Calculated properties

At the r2SCAN+rVV10 with HSE06 band edges level, a film of hexagonal beryllium oxide (10-10) on orthorhombic TcP3(100) shows a valence offset (film less substrate) of -3.89 eV and a conduction offset (film less substrate) of 4.75 eV.